DFT results

An In atom (with a share of the trapped electrons; neighbours O at 2.12, 2.16, 2.18 and 2.57 Å; nearest metal Zn at 2.93 Å; 1.77 Å from the defect) at an O vacancy (charge 0; the missing O was bonded to 2 In and 2 Zn; nearest metals In at 1.8 Å, Zn at 2.0 Å, Zn at 2.1 Å, In at 2.4 Å and Zn at 3.2 Å) in non-crystalline In–Ga–Zn oxide with [In]:[Ga]:[Zn] = 3:1:1 was studied in HSE06 on r2SCAN geometries (remark: such values missed their lab check, which had only other elements; a learned potential made the glass), where its C_Q(¹¹⁵In) equals 339 MHz and its asymmetry η_Q of the quadrupole coupling tensor equals 0.15.

HfI4 adsorbed on a full inhibitor layer of aniline (bound by aniline → C6H6N* + ½ H2; 2.0 per nm²), less one molecule per cell, on clean (110) surface of tungsten (1.48 nm² slab cell, gas phase at 10 Pa) was studied in transition-state theory on optB88-vdW//r2SCAN+rVV10 (remark: not checked against measurements; with estimated vibrations), where its common logarithm of the fraction of sites occupied by the intact molecule at equilibrium at 250 °C, disregarding reactions equals 0.0.

An ordered monolayer of the alcohol C12H26O (R-OH → RO* + H*, R = dodecyl, H* on a surface anion) on bare α-Al2O3(0001) (3.41 molecules per nm², 2 per cell) was studied in rev-vdW-DF2 (remark: not checked against measurements), where its reaction energy per molecule relative to the uncoated surface and gas-phase molecules (negative = favorable) equals -2.60 eV and its area-normalised energy of reaction between the uncoated substrate and the vapour (negative when exothermic) equals -8.9 eV/nm².

Within RPBE//r2SCAN+rVV10, the reaction H2O(g) → O(surface) + H2(g) on initially unpassivated copper (110) surface with oxygen adsorbed to an areal density of 2.8 atoms/nm² (surface area of 0.72 nm² per cell) (remark: r2SCAN+rVV10 missed its lab check; a rebuilt layer, which a real surface needn't reach) is found to have a mean energy of reaction for building up this coverage from zero of 0.95 eV.

Within harmonic transition-state theory on rev-vdW-DF2, the reaction IrO(chd)* → Ir(chd)* + O* on Ir(211) (chd: 1,3-cyclohexadiene) (remark: this method missed its lab check on barriers; the saddle has no imaginary mode on a rigid slab) is found to have a 200 °C forward rate constant, log10(k/s⁻¹) of 9.4, a 300 °C forward rate constant, log10(k/s⁻¹) of 10.0, a 400 °C forward rate constant, log10(k/s⁻¹) of 10.4 and a log10 of the reverse rate coefficient in s⁻¹ per surface site at 300 °C, for unit coverages of the reacting species of 1.4.

the gas-phase dissociative electron attachment e⁻ + HfMe(NMe2)2 → Hf(NMe2)2⁻ + CH3 was studied in PBE0-D3(BJ)//ωB97X-D3(BJ) (remark: not checked against measurements), where its thermodynamic threshold energy at 0 K equals 2.98 eV.

a substrate-free Hf0.5Zr0.5O2 film with a thickness of 8 cation layers, cut parallel to the (111) plane of the polar Pca21 crystal (P_s along c, interleaved Hf and Zr atomic layers, each surface carrying 4 H2O and the positive one donating 1 H⁺ to the negative one, counts per 45 Å² cell) was studied in r2SCAN+rVV10 (remark: not checked against measurements), where its deviation of the cation interplanar spacing d_7,8 from its bulk value (planes indexed from the surface with positive polarization charge) equals -0.3 %.

Within DD-RSH-CAM, O at a substitutional site in diamond (carbon) is found to have a nearest-neighbour O–C distance, charge state +1 of 1.53 Å, a distance of the O atom from the lattice site, charge +1 of 0.26 Å, a nearest-neighbour O–C distance, charge state 0 of 1.41 Å, a distance of the O atom from the lattice site, charge 0 of 0.33 Å, a nearest-neighbour O–C distance, charge state -1 of 1.38 Å and a distance of the O atom from the lattice site, charge -1 of 0.41 Å.